HSE predicts that Tb2O5C (space group Cmcm) (remark: 4f levels left out) has a theoretical band-gap energy of 6.0 eV.
r²SCAN gives Y2FeIn8 (space group P4/mmm) a shortest Fe–In distance of 2.73 Å, a NN In–In separation of 2.95 Å and a shortest Y–In distance of 3.25 Å.